Computed values

## Ca$_{3}$PdZn$_{3}$ [C2/m]
DFT (r2SCAN) results
mean Bader charge (Ca): 1.33 e
mean Bader charge (Pd): -1.30 e
mean Bader charge (Zn): -0.90 e

## SrAuZn [C2/m]
DFT (r2SCAN) results
mean Bader charge (Sr): 1.38 e
mean Bader charge (Au): -1.20 e
mean Bader charge (Zn): -0.18 e

## Rb2PaW3O12 [R-3m]
DFT (r2SCAN) results
mean Bader charge (Rb): 0.92 e
mean Bader charge (Pa): 2.98 e
mean Bader charge (W): 3.11 e
mean Bader charge (O): -1.18 e

## KMgPaTe$_{3}$ [P2$_{1}$/m]
r2SCAN+rVV10 results
mean Bader charge (K): 0.81 e
mean Bader charge (Mg): 1.59 e
mean Bader charge (Pa): 1.57 e
mean Bader charge (Te): -1.33 e

## Y$_{8}$As$_{3}$PTe$_{4}$ [R$\bar{3}$m]
r2SCAN+rVV10 results
mean Bader charge (Y): 1.74 e
mean Bader charge (As): -2.01 e
mean Bader charge (P): -2.12 e
mean Bader charge (Te): -1.44 e

## CaLaPdGe$_{2}$ [C2/m]
DFT (r2SCAN) results
mean Bader charge (Ca): 1.38 e
mean Bader charge (La): 1.57 e
mean Bader charge (Pd): -0.96 e
mean Bader charge (Ge): -0.99 e

## Yb2Ga [Pnma]
DFT (r2SCAN) results
mean Bader charge (Yb): 1.07 e
mean Bader charge (Ga): -2.14 e

## K3Pu2ZrS6 [C2/m]
r2SCAN+rVV10 results
mean Bader charge (K): 0.80 e
mean Bader charge (Pu): 1.72 e
mean Bader charge (Zr): 2.11 e
mean Bader charge (S): -1.32 e

## Ba$_{8}$RhPt$_{2}$Ag [P2/m]
DFT (r2SCAN) results
mean Bader charge (Ba): 0.91 e
mean Bader charge (Rh): -2.00 e
mean Bader charge (Pt): -1.89 e
mean Bader charge (Ag): -1.49 e

## C28H18N4O8Zn2 [P-1]
r2SCAN+rVV10 results
mean Bader charge (N): -1.36 e
mean Bader charge (H): 0.11 e
mean Bader charge (Zn): 1.36 e
mean Bader charge (C): 0.39 e
mean Bader charge (O): -1.26 e

## ZnCoF$_{5}$ [P2$_{1}$/c]
r2SCAN+U results
mean Bader charge (Zn): 1.55 e
mean Bader charge (Co): 2.02 e
mean Bader charge (F): -0.71 e

## Sc$_{3}$Mg$_{3}$PdPt$_{2}$ [P$\bar{6}$2m]
DFT (r2SCAN) results
mean Bader charge (Sc): 1.58 e
mean Bader charge (Mg): 1.46 e
mean Bader charge (Pd): -3.21 e
mean Bader charge (Pt): -2.96 e